[ωB97X-D3(BJ)] gaseous MoMeCl5⁻, doublet, anion of: pentachloro(methyl)molybdenum: largest Cl-Mo-Cl angle = 178 degrees